In$_{3}$Au$_{4}$Ba$_{2}$Sb in No. 115, neutral Au vacancy (site 1 of 3), calculated in a cell of 30 atoms; vdW-DF-cx; electronic density of states near the Fermi level (within about 0.4 eV): 0.496 states/eV per atom
Ti$_{2}$ScLaO$_{6}$ in No. 146; r2SCAN+rVV10; electronic density of states near the Fermi level (within about 0.4 eV): 0.417 states/eV per atom; spin polarization near the Fermi level: 96.86 %; largest atomic spin magnetic moment: 0.952 Bohr magnetons
Nb2O3 in R-3; PET-OMat-S (machine-learned potential); V/N: 14.1 Å³/atom
TaZr$_{5}$AsN$_{5}$ in No. 1, far configuration; optB86b-vdW; electronic density of states near the Fermi level (within about 0.4 eV): 0.374 states/eV per atom